Formula  Symmetry  System  Method  Remark  Result
NaCa₃Zn₂  #99  -  LDA (VWN)  -  density of states within about 0.2 eV of the Fermi level 0.749 states/eV per atom
Sc5TiIn2N2  I4/mmm  -  PET-OMat-S (machine-learned potential)  -  volume 17.4 Å³/atom
Ga₃P₂As  #156  -1.5% (0001) biaxial strain  DFT (PBEsol)  -  strain normal to the (0001) plane 0.700 %
hR24-WB₃  #166  -  HSE06 hybrid DFT  -  bulk modulus 309 GPa
ordered Sn₀.₅Ge₀.₅  #156  -  r²SCAN0  -  theoretical smallest direct gap 0.581 eV
Mg3ZrPt4  Im-3m  -  r2SCAN meta-GGA  -  formation energy -0.91 eV/atom
Cd₂Y  #227  at the lattice parameters of Mg₂Y  DFT-LDA  -  density of states within about 0.2 eV of the Fermi level 1.055 states/eV per atom
LaCuAl2Ga  I4mm  -1.5% biaxial strain in the (001) plane  MACE-MPA-0 (machine-learned potential)  -  lowest optical phonon at the zone centre (negative if imaginary) 104.4 cm⁻¹
MgPb₃S₄  #12  -  PET-OMat-S (machine-learned potential)  -  volume 24.8 Å³/atom
ordered Hg₀.₂₅Zn₀.₇₅S₀.₅Se₀.₅  #156  -  Stillinger-Weber (force field)  -  elastic constant C44 24.98 GPa; Poisson's ratio (Hill average) 0.333; longitudinal speed of sound in a polycrystal 4.433 km/s; transverse speed of sound in a polycrystal 2.217 km/s; elastic Debye temperature 262.0 K
CaSnSSe  #25  -  DFT (PBEsol)  -  formation energy -1.27 eV/atom
Ti₃RuCd₂  #123  -  DFT (PBEsol)  -  net magnetic moment 0.09 μB/atom
InAlPAs  Pmm2  +3% biaxial strain in the (001) plane  DFT (PBEsol)  without LO-TO splitting  highest zone-center phonon frequency 380 cm-1
Zr₃PtS₄Se₄  #156  -  revTPSS  doubtful: it includes the strain energy of another functional's geometry  energy of mixing from PtSSe and ZrSSe in the P3m1 structure 72.92 meV/atom
AlIn₃NP₃  #8  -  r2SCAN meta-GGA  -  density 4.661 g/cm³; mean distance to the nearest neighbour 2.257 Å; lattice constant a 12.84 Å; lattice constant b 3.949 Å; lattice constant c 6.841 Å; β of the conventional cell 100.7 °
BaLaS₂F  #129  +1% (100) biaxial strain  r2SCAN meta-GGA  -  volume 26.5 Å³/atom